[LAK on r²SCAN geometries] amorphous oxide with a metal composition of In:Ga:Zn = 1:4:1, Ga atom (neighbours O at 1.84, 1.88, 1.94 and 1.94 Å; nearest metal Ga at 3.17 Å; 1.95 Å from the defect) at an O vacancy (charge +2; the missing O was bonded to 2 Ga and 2 Zn; nearest metals Ga at 2.0 Å, Zn at 2.4 Å, Ga at 2.8 Å, Zn at 2.9 Å and Zn at 3.3 Å) (remark: such values missed their lab check; a learned potential made the glass): NQCC C_Q for Ga-71 = 41.9 MHz, EFG asymmetry parameter η = 0.17
[r²SCAN] amorphous gallium zinc oxide with an atomic Ga:Zn ratio of 1:2, Ga atom (bonded to 4 O; 2.30 Å from the defect) at interstitial H (charge -1; as a hydroxyl; nearest metals Ga at 2.3 Å, Zn at 2.4 Å, Ga at 2.6 Å, Ga at 2.7 Å and Zn at 2.8 Å) (remark: such values missed their lab check; a learned potential made the glass; it may ionize in a larger cell; metals trap two of the electrons, and in HSE06 such forms are almost never as stable as charge +1): NQCC C_Q for Ga-71 = 10.2 MHz, EFG asymmetry parameter η = 0.82
[HSE06 on r²SCAN geometries] amorphous In-Ga oxide (In:Ga = 1:5), Ga atom (bonded to 4 O; 3.83 Å from the defect) at an O vacancy holding two H (charge +2; as one H on metal and a hydroxyl; the missing O was bonded to 3 Ga; nearest metals Ga at 1.8 Å, Ga at 2.1 Å, Ga at 2.1 Å, Ga at 3.1 Å and Ga at 3.6 Å) (remark: such values missed their lab check; a learned potential made the glass): NQCC C_Q for Ga-71 = -19.3 MHz
[r²SCAN] amorphous In-Ga oxide (In:Ga = 1:2), Ga atom (bonded to 4 O at 1.80 to 1.90 Å) (the 4th highest in coupling of 5 such), defect-free, quenched sample 6 (remark: such values missed their lab check; a learned potential made the glass): NQCC C_Q for Ga-71 = -15.7 MHz, EFG asymmetry parameter η = 0.78
[HSE06 on r²SCAN geometries] amorphous oxide with a metal composition of In:Ga:Zn = 3:2:1, Ga atom (bonded to 4 O; 2.85 Å from the defect) at interstitial H (charge -1; as a hydroxyl; nearest metals In at 2.6 Å, Ga at 2.6 Å, In at 2.6 Å, In at 2.6 Å and Ga at 2.9 Å) (remark: such values missed their lab check; a learned potential made the glass; it may ionize in a larger cell; metals trap two of the electrons, and in HSE06 such forms are almost never as stable as charge +1; the sign means little, as η is near 1): NQCC C_Q for Ga-71 = 19.5 MHz
[HSE06 on r²SCAN geometries] amorphous gallium zinc oxide with an atomic Ga:Zn ratio of 5:1, Ga atom (with a share of the trapped electrons; neighbours O at 1.84, 1.89 and 1.93 Å; nearest metal Ga at 2.39 Å; 2.46 Å from the defect) at an O vacancy holding one H (charge -1; as H on metal; the missing O was bonded to 3 Ga; nearest metals Ga at 1.9 Å, Ga at 2.0 Å, Ga at 2.5 Å, Ga at 2.9 Å and Zn at 3.0 Å) (remark: such values missed their lab check; a learned potential made the glass; metals trap two of the electrons; includes a lasting rearrangement of the glass): NQCC C_Q for Ga-71 = 19.5 MHz, EFG asymmetry parameter η = 0.60
[LAK on r²SCAN geometries] amorphous oxide with a metal composition of In:Ga:Zn = 2:1:2, Ga atom (bonded to 5 O; 3.19 Å from the defect) at an O vacancy holding one H (charge +1; as H on metal; the missing O was bonded to 2 In and 1 Zn; nearest metals In at 2.1 Å, Zn at 2.5 Å, Zn at 2.6 Å, In at 2.7 Å and Zn at 3.2 Å) (remark: such values missed their lab check; a learned potential made the glass; the sign means little, as η is near 1): NQCC C_Q for Ga-71 = 21.1 MHz
[r²SCAN] amorphous indium gallium oxide with an atomic In:Ga ratio of 1:1, Ga atom (bonded to 4 O at 1.81 to 1.87 Å), quenched structure 7, no defects (remark: such values missed their lab check; a learned potential made the glass): NQCC C_Q for Ga-71 = 17.4 MHz, EFG asymmetry parameter η = 0.66